First-principles data

- CoCl$_{3}$ (P$\bar{3}$1m), atomically thin sheet, 2 layers: r2SCAN meta-GGA E$_{vac}$ − E$_{CBM}$ 5.41 eV
- ordered SnS$_{1.5}$Se$_{0.5}$, atomically thin sheet: r2SCAN meta-GGA E$_{vac}$ − E$_{CBM}$ 5.23 eV
- Bi$_{3}$AsS$_{3}$(0 1 0) surface (P2$_{1}$/m), 10.3 Å film: HISS E$_{vac}$ − E$_{CBM}$ 4.53 eV
- CsCu$_{2}$Cl$_{2}$I(1 0 0) surface (P2$_{1}$/m), 14.1 Å film: r2SCAN meta-GGA E$_{vac}$ − E$_{CBM}$ 2.06 eV
- In$_{2}$AlAs$_{2}$Sb(0 1 0) surface (Cm), 8.6 Å film: DFT (PBEsol) E$_{vac}$ − E$_{CBM}$ 3.95 eV
- SnPS$_{3}$, point defect Tl$_{Sn}$ in a sheet, 25% Tl: HSE06 hybrid DFT (remark: doubtful) E$_{vac}$ − E$_{CBM}$ 5.29 eV
- WMoS$_{3}$Se (P2/m), atomically thin sheet, 1 layer: HSE12s (remark: doubtful) E$_{vac}$ − E$_{CBM}$ 3.76 eV
- FeAsSe (P21/c), (010) surface, 8.7 Å film: HSE06 hybrid DFT E$_{vac}$ − E$_{CBM}$ 4.36 eV